compound  space group  case  theory  remark  result
amorphous GaZnO_x (Ga/Zn = 1/1)  -  Zn atom (neighbours O at 1.92, 1.98, 1.99 and 2.05 Å; H at 1.79 Å; nearest metal Ga at 2.96 Å; 1.79 Å from the defect) at interstitial H (charge 0; as H on metal; nearest metals Zn at 1.8 Å, Zn at 1.9 Å, Zn at 2.2 Å, Zn at 2.6 Å and Zn at 2.8 Å)  LAK on r2SCAN geometries  a learned potential made the glass; the structure isn't a minimum in HSE06; the isotropic part lacks core polarization; this form is never the stable one in HSE06  A_iso(⁶⁷Zn) -41.9 MHz; smallest-magnitude principal value of the ⁶⁷Zn hyperfine tensor -23.5 MHz; ⁶⁷Zn hyperfine coupling A_yy (intermediate-magnitude principal value) -42.1 MHz; largest-magnitude principal value of the ⁶⁷Zn hyperfine tensor -60.0 MHz
monoclinic TaS3  P21/m  r2SCAN structure, axes b < a < c  LAK + Boltzmann transport with a constant relaxation time  the same calculation in r2SCAN missed its lab check on Hall coefficients for a constant mean free path; without dispersion, so weakly bound layers or chains may lie too far apart; a component's sign depends on the scattering that is assumed; so anisotropic that a polycrystal's value can lie far from the mean; numerically unsure, as it hardly conducts in one direction  orientation-averaged normal Hall coefficient at 295 K (low field, negative for n-type conduction) -21.4 ×10⁻¹⁰ m³/C
2H-AlN  -  N-site vacancy, total magnetic moment 0 μB for q = +1 and 1 μB for q = 0  r²SCAN  such values missed their lab check  full width at half maximum of the emission band at 0 K for hole capture at charge 0 0.55 eV
corundum-type Ga2O3  -  As substitutional on Ga, +2 charge state, 1 × 10²⁰ defects per cm³, excluding scattering by free carriers, isotropic average  PBEsol (partly with r2SCAN force constants) + T-matrix and Boltzmann transport  the same calculation in r2SCAN missed its lab check on dopants that give free carriers; the defect's scattering is probably a little low  phonon thermal conductivity at 300 K with defect-induced force-constant changes but no mass difference 14.4 W m-1 K-1
EtCOOH adsorbed on bare Ge(100), with buckled dimers (p(2×2))  -  coverage 0.78 × 10¹⁴ cm⁻², molecular state  r2SCAN+rVV10  -  adsorbate charge state from Bader charge analysis (net charge, electron gain negative) -0.03 e; vacuum level shift upon adsorption -0.75 eV
aniline adsorbed on amorphous Al2O3 with 7.2 F per nm²  -  coverage 0.90 × 10¹⁴ cm⁻², molecular state  RPBE-D3//r2SCAN+rVV10  not checked against measurements; one small patch, and a learned potential made the glass; the surface is metastable, as it has a lower form; a bond of the surface opens  ΔE_ads (negative means binding) -1.94 eV
an O vacancy near the interface of SiO2 on relaxed Si0.25Ge0.75(001)  -  0.1 Å into the Si0.25Ge0.75 from interface 1, total charge 0, reaction: Si-Si + H2O → Si-OH + H-Si  r2SCAN + harmonic transition-state theory  one path at one site in one model; only H's modes are counted; no tunnelling; not checked against measurements  hydrogen-to-deuterium isotope effect on the forward reaction rate at 125 °C 4.5; hydrogen-to-deuterium isotope effect on the forward reaction rate at 400 °C 2.6; kinetic isotope effect on the reverse rate constant, k_H/k_D, at 125 °C 1.9; kinetic isotope effect on the reverse rate constant, k_H/k_D, at 400 °C 1.6
hydroxylated monoclinic ZrO2(-111) with 4.5 bridging OH nm⁻²  -  reaction O-H* + MoCl5 → O-MoCl4* + HCl at a full inhibitor layer of trimethoxy(propyl)silane (bound by Si(nPr)(OMe)3 + H* → SiC5H13O2* + CH4O; 2.3 per nm²), slab cell with a surface area of 1.33 nm²  r2SCAN+rVV10  not checked against measurements; a higher saddle may lie on the way; from a constrained structure, not a true saddle  transition-state energy relative to the separated reactants 2.32 eV; activation barrier relative to the adsorbed state 2.80 eV; TS energy on the inhibited surface relative to that on the uninhibited surface, each at its best site 4.41 eV
wurtzite Al0.67Sc0.33N:Ge with 12.5% cation-site substitution and 4.17% of cation sites vacant for charge compensation  -  unstressed, disorder represented by a single Al24Sc16Ge6N48 quasirandom cell  LDA  not checked against measurements  a 3.252 Å; c lattice parameter 4.955 Å
In_Cu defect 1.2 Å below the Cu(110) surface  -  -  rev-vdW-DF2  this method missed its lab check on pure metals  substitutional incorporation energy (In source: gaseous InH3 minus 3/2 H2, Cu sink: crystalline Cu) -2.19 eV; segregation energy relative to the equivalent site 3.7 Å below the surface (negative if this site is favored) -0.48 eV
second intermediate in the aqueous oxidation of the Si-Si bond of SiH2(OH)-Si(SiH3)(GeH3)2 (a cluster model of SiGe) by H2O2  -  3 further explicit waters, etchant at 1 mol/L, multistep oxidation; at this point: adduct  B3LYP-D4/C-PCM  -  Si–Si distance to the leaving group 2.352 Å
overall reaction Mo(PF3)6(g) + 9 CH3OH(g) → Mo(s) + 9 CO(g) + 6 PH3(g) + 18 HF(g)  -  -  ωB97M-V with measured sublimation enthalpies  this method missed its lab check  reaction enthalpy at 298 K 20.56 eV
gas-phase dissociative electron attachment e⁻ + NtBu → (CH3)2CN + CH3⁻  -  parent molecule: tert-butylnitrene  r2SCAN-D4//ωB97X-D3(BJ)  not checked against measurements  thermodynamic threshold (T = 0 K) 0.74 eV
β-Si3N4(0001) covered with NH2 (6.0 nm⁻²) and NH (6.0 nm⁻²)  -  band of the rock of CH3 bonded to Si (the 2nd highest in wavenumber of 3 such; one mode per cell) at the reacting site after the step N-H* + SiMe3Cl → N-SiMe2Cl* + CH4, A_cell = 1.5 nm²  HSE06-D3(BJ)  not checked against measurements; the product may have lower forms  IR intensity per cell with the field normal to the surface 3.0 km/mol
cubic Co  Fm-3m, No. 225  freestanding [110]-oriented nanowire, 0.46 nm in diameter,, 4 atoms per period  RPBE on rescaled PBEsol geometries  this method missed its lab check on elements' work functions  WF 4.07 eV
single gas-phase pair of neutral Fe and Sb atoms  -  lowest state found, φ defined by V(r) = (Z_1Z_2e²/4πε_0r)φ(r)  scalar-relativistic r2SCAN  not checked against measurements  screening function of the repulsive pair potential at 1.3 Å 0.00291; screening function of the repulsive pair potential at 1.4 Å 0.00200; screening function of the repulsive pair potential at 1.5 Å 0.00135; screening function of the repulsive pair potential at 1.6 Å 0.000862; screening function of the repulsive pair potential at 1.8 Å 0.000270; screening function of the repulsive pair potential at 2 Å -4.69e-05
gaseous YH(OMe)2  -  name: hydridodimethoxoyttrium  ωB97M-V//ωB97X-D3(BJ)  not checked against measurements  vertical ionization energy 9.04 eV; adiabatic IP (cation undergoes rearrangement) 7.41 eV; electron affinity (vertical) 0.15 eV; adiabatic electron affinity EA_ad 0.41 eV; anion vertical detachment energy 0.57 eV
bare W(110) vs. amorphous Si3N4 (4.3 nm⁻² NH2, 4.3 nm⁻² NH)  -  initial uptake of bis(ethylbenzene)molybdenum after the inhibitor (dimethylamino)trimethylsilane (100 Pa; a layer with a one-molecule gap in each cell wherever it stays), P_prec = 10 Pa  transition-state theory on r2SCAN+rVV10 (no better than guessing on published processes)  this method missed its lab check on sticking probabilities; first steps on ideal surfaces, not a film's selectivity; one patch of a glass that a learned potential made; the slab has a lower form; this approach missed its lab check on selectivity; uptake on Si3N4 is rough; uptake on W(110) may be too high  log10 of the W(110)/Si3N4 uptake rate ratio at 150 °C 18.2; log10 of the W(110)/Si3N4 uptake rate ratio at 250 °C 16.1; log10 of the W(110)/Si3N4 uptake rate ratio at 350 °C 14.6
individual P atom on the (111) surface of Ir  -  -  RPBE  not checked against measurements  adsorption energy relative to the free atom (negative = bound) -5.067 eV
amorphous In-Ga-Zn-O (In:Ga:Zn = 4:1:1)  -  O atom (bonded to 2 In and 2 Zn; 2.65 Å from the defect) at an O vacancy holding two H (charge +2; as one H on metal and a hydroxyl; the missing O was bonded to 3 In and 1 Zn; nearest metals Zn at 1.9 Å, In at 2.1 Å, In at 2.2 Å, In at 2.4 Å and In at 3.6 Å)  r²SCAN  such values missed their lab check; a learned potential made the glass  ¹⁷O quadrupolar coupling constant C_Q 2.47 MHz; quadrupolar asymmetry parameter η_Q 0.39
pristine m-HfO2(-111) surface  -  band of the Mo-Cl stretch of Cl bonded to Mo (one mode per cell) at the reacting site after the step MoO2Cl2 → MoO2Cl* + Cl*, A_cell = 1.3 nm²  r2SCAN+rVV10  such values missed their lab check in r2SCAN+rVV10; the product may have lower forms  harmonic normal-mode frequency 414 1/cm
amorphous WO3 with 4.1 OH per nm² (a model of tungsten's native oxide)  -  bis(ethylcyclopentadienyl)ruthenium adsorbed, 1.46 nm² cell  r2SCAN+rVV10  one patch of a glass that a learned potential made  shortest ruthenium–hydrogen distance, from the molecule to the surface 2.38 Å; adsorbate net charge from Bader analysis 0.17 e
atomic C adsorbed on N-terminated ε-TaN(10-11)  -  -  rev-vdW-DF2  this method missed its lab check  formation energy relative to CH4(g) and H2(g) 1.76 eV
monoclinic (P21/c) Hf0.5Zr0.5O2 with Y on 6.25% of the cation sites and Ta on 6.25% of the cation sites  -  clamped to the polar phase's (001) plane at +2% biaxial strain, in its own lowest orientation, one quasi-random Hf14Zr14Y2Ta2O64 cell  r2SCAN+rVV10  -  average Born effective charge of Y 3.97 e; average Born effective charge of Hf 5.19 e; average Born effective charge of Zr 5.26 e; average Born effective charge of Ta 6.26 e; average Born effective charge of O -2.61 e
tetragonal CaPd2Ge2  I4/mmm, No. 139  structure optimized with r2SCAN  LAK  -  ρ₀λ product along a (constant mean free path approximation) 11.0 ×10⁻¹⁶ Ω m²; resistivity–mean free path product for transport along c, constant-λ approximation 11.4 ×10⁻¹⁶ Ω m²; resistivity-mean free path product ρλ in the constant-λ approximation (from the orientationally averaged conductivity) 11.2 ×10⁻¹⁶ Ω m²
hydroxylated wurtzite ZnO(0001) (5.6 bridging OH/nm²) with 1.8 OH/nm² exchanged for F  -  reaction OH(surface) + 1/2 F2(g) → F(surface) + 1/2 O2(g) + 1/2 H2(g), A = 1.08 nm² per surface cell  r2SCAN+rVV10  not checked against measurements; the polar slab has an unscreened field  cumulative average reaction energy up to this coverage, starting from zero -0.81 eV
H interstitial in low-density amorphous InGaZnO4 (4.75 g/cm³)  -  168-atom cell, configuration 3  HSE06  a learned potential made the glass; the activation energy is too high, to judge by measurements  long-range E_m from the lowest-energy site in the +1 charge state 1.71 eV
low quartz (SiO2)  -  H–As defect pair (H_i–As_Si), net magnetization 1 μB (q = +1), 0 μB (q = 0), metastable geometry for q = +1  HSE06  it has rearranged away from the named sites; one charge is never the lowest (negative U); such barriers missed their lab check, and real ones can be far lower  hole capture barrier from Marcus theory (initial charge state 0) 0.00 eV
non-polar orthorhombic (Pbcn) Hf0.5Zr0.5O2 with Al on 12.5% of the cation sites and F on 6.25% of the anion sites  -  stress-free, one quasi-random Hf14Zr14Al4O60F4 cell  HSE06 on r2SCAN+rVV10 geometries  not checked against measurements; a more distorted form of the stress-free polar phase is lower  offset of the highest occupied level from that of the polar Pca2_1 phase, aligned at the anions -0.05 eV; CBO with respect to the polar Pca21 phase, aligned at the anions 0.08 eV
NaAuIn2  Cmcm  r2SCAN structure, axes a < c < b  PBEsol + Boltzmann transport with a constant mean free path  not checked against measurements  orbital MR (B ⊥ I, Bλ = 100 T nm, three-axis average) 2.8 %; orbital MR (B ⊥ I, Bλ = 1000 T nm, three-axis average) 57 %; longitudinal orbital magnetoresistance Δρ/ρ at Bℓ = 100 T nm, averaged over three axes 1.4 %; longitudinal orbital magnetoresistance Δρ/ρ at Bℓ = 1000 T nm, averaged over three axes 28 %
zinc-blende InP  F-43m, No. 216  W substitutional on In, RTA at 300 K, q = +1, S = 2/2, n_def = 1×10²⁰ cm⁻³, without phonon–carrier scattering  r2SCAN + T-matrix and Boltzmann transport  this method missed its lab check on dopants that give free carriers; the defect's scattering is probably a little low; leaves out scattering by the defect's spin or reorientation  frequency below which phonons contribute 50% of κ_L 1.3 THz; phonon mean free path ℓ at which the normalised accumulated κ is 50% 440 nm
ZB AlN containing 8.33% calcium and 4.17% tantalum (cation basis)  -  unstressed, disorder represented by a single Al42Ca4Ta2N48 quasirandom cell  PBEsol  not checked against measurements  energy difference from the wurtzite phase, E − E_wurtzite 98.2 meV per formula unit